According to GGA-PBEsol, a Fe_Mg[0] center in Fe2Mg [Fd-3m, #227] (24-atom cell, Mg-rich growth conditions) has an E_form of -0.04 eV.
At the PET-OMat-S (machine-learned potential) level, a V_S[0] center (site 1 of 8) in a sheet of TiZr2HfS8 (36-atom host supercell, chemical potentials taken from the elemental phases) shows an E_form of 2.21 eV.
At the DFT-LDA level, a neutral Cl vacancy in Mn2SCl2 [C2/m] (30-atom cell, from the pure elements) (remark: doubtful: it includes the strain energy of another functional's geometry) shows an E_form of 3.79 eV.
At the DFT-LDA level, a V_Ga[0] center (site 2 of 4) in Ga9AgY2 [P4/mmm, #123] (24-atom host supercell, chemical potentials taken from the elemental phases) (remark: doubtful: it includes the strain energy of another functional's geometry) shows an E_form of 1.23 eV.
According to PET-OMat-S (machine-learned potential), a He_i[0] center in Pd3Mn [P63/mmc, #194] (24-atom cell, Pd-rich growth conditions) has an E_form of 7.16 eV.
According to HSE, a C_i[0] center in Cu4La3P4 [Immm, #71] (33-atom host supercell, chemical potentials taken from the elemental phases) (remark: doubtful: it includes the strain energy of another functional's geometry) has an E_form of 2.71 eV.
At the r²SCAN level, a neutral Hf vacancy (site 2 of 3) in Hf2Se3 [P-31c] (40-atom cell, Hf-rich) shows an E_form of 0.32 eV.
At the mBEEF level, a V_K[0] center in HfLi2K2Se4 [C2/m, #12] (27-atom host supercell, chemical potentials taken from the elemental phases) (remark: doubtful: it includes the strain energy of another functional's geometry) shows an E_form of 3.20 eV.
At the GGA-PBEsol level, a Ru_Ir[0] center in IrRuLa2P2O2 [P-4m2, #115] (32-atom host supercell, chemical potentials taken from the elemental phases) shows an E_form of -0.16 eV.
According to SevenNet-0 (machine-learned potential), a neutral Ga-on-P antisite (site 2 of 3) in Ga2Al2NP3 [P1] (32-atom cell, from the pure elements) has an E_form of 1.49 eV.
At the HSE level, a neutral Ir-on-Y antisite (next to 2 Fe, 10 Ga, 3 Ir and 2 Y) in Y2FeIrGa4 [Amm2] (32-atom cell, from the pure elements) (remark: not the ground state; doubtful: it includes the strain energy of another functional's geometry) shows an E_form of 2.59 eV.
At the HSE level, a neutral P vacancy (9-fold site) in MnPdP [P31m] (27-atom cell, from the pure elements) (remark: doubtful: it includes the strain energy of another functional's geometry) shows an E_form of 1.53 eV.
According to r²SCAN, a V_Mg[0] center (next to 7 Ag and 1 Au) in Ag2AuMg3 [P-3m1, #164] (36-atom host supercell, chemical potentials taken from the elemental phases) has an E_form of 1.36 eV.
At the r²SCAN level, a V_N[0] center in Ti3CrC3N [Cm, #8] (32-atom host supercell, chemical potentials taken from the elemental phases) (remark: doubtful: it includes the strain energy of another functional's geometry) shows an E_form of 2.70 eV.
At the r²SCAN level, a neutral Kr interstitial in FrSrF3 [Pm-3m] (35-atom cell, from the pure elements) shows an E_form of 2.02 eV.
At the GGA-PBEsol level, a V_La[0] center (16-fold site) in Ni2PtLa [C2/m, #12] (36-atom host supercell, chemical potentials taken from the elemental phases) (remark: doubtful: it relaxed to a cell whose proportions differ from the given one's by over 8%) shows an E_form of 2.58 eV.